[r²SCAN] RbLi6NbO6 (R-3m): main component Vzz of the EFG tensor at Rb = -4.27 ×10²¹ V/m², asymmetry parameter η of the Rb EFG tensor = 0.00, modulus of the rubidium nuclear quadrupole coupling e²Qq/h = 13.8 MHz, maximum rubidium nuclear quadrupole resonance (NQR) frequency = 6.89 MHz, main component Vzz of the EFG tensor at Li = 0.24 ×10²¹ V/m², asymmetry parameter η of the Li EFG tensor = 0.31
[r2SCAN+rVV10 shifted to the HSE06 gap] C32H32N2O2 (P-1): index of refraction at 27° to the a-axis for a wavelength of 589 nm = 1.61, index of refraction at 589 nm almost perpendicular to the ab-plane = 1.94, 589 nm refractive index along an indicatrix axis inclined at 19° to b = 4.47
[r2SCAN+rVV10] C4H3N3O (Pna2_1): carbon 2p occupation number per atom = 2.3, barycentre of the filled part of the C 2p band referenced to the valence band edge Ev = -5.73 eV, hydrogen 1s occupation number per atom = 0.5, barycentre of the filled part of the H 1s band referenced to the valence band edge Ev = -7.86 eV, oxygen 2p occupation number per atom = 4.7, barycentre of the filled part of the O 2p band referenced to the valence band edge Ev = -3.77 eV
[HSE] Mn3CoAsP3 (Pm): calculated band-gap energy = 0.0 eV
[r²SCAN] Na4Mn3TaS8 (R-3m): main component Vzz of the EFG tensor at Mn = 0.99 ×10²¹ V/m², asymmetry parameter η of the Mn EFG tensor = 0.69, modulus of the manganese nuclear quadrupole coupling e²Qq/h = 7.87 MHz, maximum manganese nuclear quadrupole resonance (NQR) frequency = 2.19 MHz, main component Vzz of the EFG tensor at Ta = -0.38 ×10²¹ V/m², asymmetry parameter η of the Ta EFG tensor = 0.56
[r²SCAN] TiFeGe2 (Pbam): N_3d(EF) of Ti in states/(eV·Ti atom) = 0.80, N_3d(EF) of Fe in states/(eV·Fe atom) = 0.74, N_4s(EF) of Ge in states/(eV·Ge atom) = 0.028, N_4p(EF) of Ge in states/(eV·Ge atom) = 0.16
[r²SCAN] Ga2SnF8 (P-3m1): band-gap shift per unit pressure = -10.9 meV/GPa, calculated dE_g/d ln V = 0.75 eV, calculated derivative of the smallest direct gap with respect to ln V = 0.22 eV, bulk modulus (K) = 69.4 GPa
[r²SCAN] CoPd2Sn4 (R-3m): main component Vzz of the EFG tensor at Co = -2.88 ×10²¹ V/m², asymmetry parameter η of the Co EFG tensor = 0.13, modulus of the cobalt nuclear quadrupole coupling e²Qq/h = 29.2 MHz, maximum cobalt nuclear quadrupole resonance (NQR) frequency = 6.26 MHz, main component Vzz of the EFG tensor at Pd = -4.80 ×10²¹ V/m², asymmetry parameter η of the Pd EFG tensor = 0.03
[r2SCAN+U+rVV10 shifted to the HSE06 gap] RbGe2VCl8 (P-1): calculated E_onset − Eg = 0.22 eV, direct-transition absorption onset at α = 10 × 10⁴ cm⁻¹ = 4.18 eV, direct absorption coefficient at 589 nm = 0.00 per μm, theoretical maximum power conversion efficiency of a 0.5 μm thick solar cell from direct absorption = 9.2 %
[r2SCAN+rVV10] CH5FO4PSc (P212121): band-gap shift per unit pressure = 38.7 meV/GPa, calculated dE_g/d ln V = -0.89 eV, calculated derivative of the smallest direct gap with respect to ln V = -0.89 eV, bulk modulus (K) = 23.1 GPa
[GW (G₀W₀@r2SCAN)] α-strontium metatantalate: calculated band-gap energy = 5.3 eV; vs experiment: band gap = 4.4 eV (orthorhombic)
[r2SCAN+rVV10] C16H22Cl2N2O6PdS2 (P-1): splitting of the top two valence bands = 0.04 eV
[r²SCAN] CoNi (C2): elastic modulus c44 = 79.1 GPa, elastic modulus c55 = 76.2 GPa, elastic modulus c66 = 79.5 GPa, elastic modulus c15 = 4.1 GPa, elastic modulus c25 = 0.5 GPa, elastic modulus c35 = 3.1 GPa
[r²SCAN] HfZr3As4 (P3m1): spectral width of the indefinite-permittivity range = 0.00 eV, average interband dielectric loss factor ε″ over the 800–2500 nm band = 36
[r²SCAN] La3Cu4Ga4 (Immm): resistivity × MFP, worst axis = 28.4 ×10⁻¹⁶ Ω m²
[r²SCAN] Ta2VPt (Ama2): formation energy = -0.5 eV/atom